{"formula": "CsMnSbCl6", "sg": "P312", "xc": "r2SCAN+U+rVV10", "formation energy from the elements [eV/atom]": -1.49}
{"formula": "Y₂ScRuGa₃Ge₂", "sg": "Amm2", "xc": "r²SCAN", "formation energy from the elements [eV/atom]": -0.80}
{"formula": "Y₂Ru₃", "sg": "Cmce", "xc": "r²SCAN", "formation energy from the elements [eV/atom]": -0.26}
{"formula": "LaAgAuAl2", "sg": "I-4m2", "xc": "r²SCAN", "formation energy from the elements [eV/atom]": -0.57}
{"formula": "Mg₃₀FeNbO₃₂", "sg": "P4/mmm", "xc": "r2SCAN+U", "formation energy from the elements [eV/atom]": -2.93}
{"formula": "FrNp₂O₇", "sg": "P2/m", "xc": "r²SCAN", "formation energy from the elements [eV/atom]": -2.69}
{"formula": "Rh4AuZn5", "sg": "P4/mmm", "xc": "r²SCAN", "formation energy from the elements [eV/atom]": -0.42}
{"formula": "InUBr₆", "sg": "C2/m", "xc": "r2SCAN+rVV10", "formation energy from the elements [eV/atom]": -1.26}
{"formula": "CrTiN", "sg": "P4/nmm", "xc": "r²SCAN", "formation energy from the elements [eV/atom]": -1.24}
{"formula": "Na₂BaAs₄", "sg": "C2/c", "xc": "r2SCAN+rVV10", "formation energy from the elements [eV/atom]": -0.66}
{"formula": "YSc₂Cu₄Ge₄", "sg": "Immm", "xc": "r²SCAN", "formation energy from the elements [eV/atom]": -0.65}
{"formula": "LaMgAu₂Zn", "sg": "I4̄m2", "xc": "r²SCAN", "formation energy from the elements [eV/atom]": -0.68}
{"formula": "Cr₄InGaN₂", "sg": "P6̄m2", "xc": "r²SCAN", "formation energy from the elements [eV/atom]": -0.38}
{"formula": "Zr₃Zn₃Ga", "sg": "Imm2", "xc": "r²SCAN", "formation energy from the elements [eV/atom]": -0.39}
{"formula": "MnAl₂Si", "sg": "P6₃/mmc", "xc": "r²SCAN", "formation energy from the elements [eV/atom]": -0.19}
{"formula": "CaPtAl₆", "sg": "P4/mmm", "xc": "r²SCAN", "formation energy from the elements [eV/atom]": -0.53}